{"formula": "H2SSn", "sg": "Cm", "case": "on the lattice of GeSH2", "xc": "r2SCAN+rVV10", "remark": "doubtful: it relaxed to a cell whose proportions differ from the given one's by over 8%", "theoretical Eg^dir [eV]": 2.472}
{"formula": "S2Se3TeZn6", "sg": "P1", "case": "+1.5% uniaxial strain along [001]", "xc": "DFT-r2SCAN", "volume per atom [A^3/atom]": 23}
{"formula": "bcc tantalum metal", "case": "+4.5% shear strain between [110] and [001]", "xc": "DFT (LDA)", "theoretical Eg [eV]": 0.0, "experiment": "unstrained Ta (Im-3m): band gap = 0 eV (a metal, no gap)"}
{"formula": "CdHg3O4", "sg": "Pm", "case": "-1% biaxial strain in the (010) plane", "xc": "BEEF-vdW", "theoretical Eg [eV]": 0.6}
{"formula": "GaRhSr", "sg": "P4/nmm", "xc": "DFT-PBEsol", "remark": "doubtful", "phonon-limited basal-plane resistivity at 300 K [μΩ-cm]": 53.88, "phonon resistivity ρph parallel to c at T = 300 K [μΩ-cm]": 39.12, "total EPC strength λ": 0.140, "electron mean free path at 300 K [nm]": 11.92}
{"formula": "Bi2Cd3In2Mg", "sg": "Fmmm", "xc": "DFT-r2SCAN", "remark": "doubtful: the cell and its end members may not have kept one structure", "excess enthalpy over a mechanical mixture of P4/mmm Mg2InBi and P4/mmm Cd2InBi [meV per atom]": -11.00}
{"formula": "B4P2AsSb", "sg": "Pmm2", "xc": "DFT-r2SCAN", "maximum distance from P to its first-shell neighbors [Å]": 2.021}
{"formula": "Al4Ir2Ti", "sg": "R-3m", "xc": "PET-OMAD-S (machine-learned potential)", "softest optical mode frequency at q = 0 (negative if unstable) [cm⁻¹]": 85.83}